Calculated properties

r2SCAN shifted to the HSE06 gap gives cubanite (CuFe2S3) in Pnma a refractive index in the long-wavelength limit of 3.14, an electronic contribution to the dielectric constant of 9.87, a RI at 589 nm of 4.28, an optical anisotropy Δn in the long-wavelength limit of 0.147, a birefringence at a wavelength of 589 nm of 0.590 and an optical absorption edge at 1 μm⁻¹ (direct transitions only) of 2.07 eV.

r2SCAN+rVV10 shifted to the HSE06 gap gives CsSnI2Cl in Cm a refractive index in the long-wavelength limit of 2.66, an electronic contribution to the dielectric constant of 7.09, a RI at 589 nm of 2.89, an optical anisotropy Δn in the long-wavelength limit of 0.761, a birefringence at a wavelength of 589 nm of 0.884 and an optical absorption edge at 1 μm⁻¹ (direct transitions only) of 0.75 eV.

r2SCAN+rVV10 shifted to the HSE06 gap predicts that CaSn2S4 in Pnma has a refractive index in the long-wavelength limit of 2.53, an electronic contribution to the dielectric constant of 6.38, a RI at 589 nm of 2.88, an optical anisotropy Δn in the long-wavelength limit of 0.116, a birefringence at a wavelength of 589 nm of 0.128 and an optical absorption edge at 1 μm⁻¹ (direct transitions only) of 2.21 eV.

r2SCAN shifted to the HSE06 gap gives PuTcF7 in P2_1 a refractive index in the long-wavelength limit of 1.74, an electronic contribution to the dielectric constant of 3.03, a RI at 589 nm of 2.01, an optical anisotropy Δn in the long-wavelength limit of 0.068, a birefringence at a wavelength of 589 nm of 0.235 and an optical absorption edge at 1 μm⁻¹ (direct transitions only) of 2.24 eV.

r2SCAN+U shifted to the HSE06 gap gives LiTaMo2O6 in R3 a refractive index in the long-wavelength limit of 2.26, an electronic contribution to the dielectric constant of 5.09, a RI at 589 nm of 2.39, an optical anisotropy Δn in the long-wavelength limit of 0.036, a birefringence at a wavelength of 589 nm of 0.042 and an Abbe number V_d of 9.3.

r2SCAN shifted to the HSE06 gap predicts that CaPdF6 in R-3 has a refractive index in the long-wavelength limit of 1.64, an electronic contribution to the dielectric constant of 2.70, a RI at 589 nm of 1.67, an optical anisotropy Δn in the long-wavelength limit of 0.021, a birefringence at a wavelength of 589 nm of 0.023 and an Abbe number V_d of 32.

r2SCAN+rVV10 shifted to the HSE06 gap gives FrK5Br6 in C2/m a refractive index in the long-wavelength limit of 1.62, an electronic contribution to the dielectric constant of 2.63, a RI at 589 nm of 1.65, an optical anisotropy Δn in the long-wavelength limit of 0.001, a birefringence at a wavelength of 589 nm of 0.001 and an Abbe number V_d of 38.

r2SCAN shifted to the HSE06 gap predicts that K2Ca3Si3O10 in C2/c has a refractive index in the long-wavelength limit of 1.66, an electronic contribution to the dielectric constant of 2.75, a RI at 589 nm of 1.67, an optical anisotropy Δn in the long-wavelength limit of 0.004, a birefringence at a wavelength of 589 nm of 0.004 and an Abbe number V_d of 66.

r2SCAN+rVV10 shifted to the HSE06 gap gives C34H20 in C2 a refractive index in the long-wavelength limit of 1.93, an electronic contribution to the dielectric constant of 3.71, a RI at 589 nm of 2.08, an optical anisotropy Δn in the long-wavelength limit of 0.480, a birefringence at a wavelength of 589 nm of 0.616 and an Abbe number V_d of 5.4.

r2SCAN+rVV10 shifted to the HSE06 gap predicts that BaSr3Sb2O in I4mm has a refractive index in the long-wavelength limit of 2.73, an electronic contribution to the dielectric constant of 7.43, a RI at 589 nm of 3.13, an optical anisotropy Δn in the long-wavelength limit of 0.084, a birefringence at a wavelength of 589 nm of 0.005 and an optical absorption edge at 1 μm⁻¹ (direct transitions only) of 1.37 eV.

r2SCAN+U shifted to the HSE06 gap gives LiCr2TaO6 in R3 a refractive index in the long-wavelength limit of 2.12, an electronic contribution to the dielectric constant of 4.51, a RI at 589 nm of 2.18, an optical anisotropy Δn in the long-wavelength limit of 0.037, a birefringence at a wavelength of 589 nm of 0.039 and an Abbe number V_d of 29.

r2SCAN+rVV10 shifted to the HSE06 gap gives C10H8CdN2O2S2 in P2_1/c a refractive index in the long-wavelength limit of 2.01, an electronic contribution to the dielectric constant of 4.04, a RI at 589 nm of 2.10, an optical anisotropy Δn in the long-wavelength limit of 0.375, a birefringence at a wavelength of 589 nm of 0.428 and an Abbe number V_d of 13.

As measured, KBrO3 (R3m) has a refractive index of 1.599 (trigonal, at 589 nm, along c). r2SCAN shifted to the HSE06 gap gives KBrO3 in R3m a refractive index in the long-wavelength limit of 1.74, an electronic contribution to the dielectric constant of 3.03, a RI at 589 nm of 1.77, an optical anisotropy Δn in the long-wavelength limit of 0.214, a birefringence at a wavelength of 589 nm of 0.231 and an Abbe number V_d of 34.

r2SCAN+rVV10 shifted to the HSE06 gap predicts that KAgPuCl6 in P-31c has a refractive index in the long-wavelength limit of 1.82, an electronic contribution to the dielectric constant of 3.30, a RI at 589 nm of 1.97, an optical anisotropy Δn in the long-wavelength limit of 0.093, a birefringence at a wavelength of 589 nm of 0.396 and an optical absorption edge at 1 μm⁻¹ (direct transitions only) of 1.90 eV.

As measured, Rb2Cu(SO4)2·6H2O (P21/c) has a refractive index of 1.4885 (single crystal, at 589 nm, least principal value) and a size of the birefringence of 0.015 (monoclinic Tutton's salt, single crystal, at 589 nm). r2SCAN shifted to the HSE06 gap gives Rb2Cu(SO4)2·6H2O in P21/c a refractive index in the long-wavelength limit of 1.47, an electronic contribution to the dielectric constant of 2.16, a RI at 589 nm of 1.48, an optical anisotropy Δn in the long-wavelength limit of 0.008, a birefringence at a wavelength of 589 nm of 0.008 and an Abbe number V_d of 99.

r2SCAN shifted to the HSE06 gap + SOC gives W2MoTe2Se4 in P3m1 a refractive index in the long-wavelength limit of 3.63, an electronic contribution to the dielectric constant of 13.2, a RI at 589 nm of 4.23, an optical anisotropy Δn in the long-wavelength limit of 0.822, a birefringence at a wavelength of 589 nm of 1.192 and an optical absorption edge at 1 μm⁻¹ (direct transitions only) of 1.32 eV.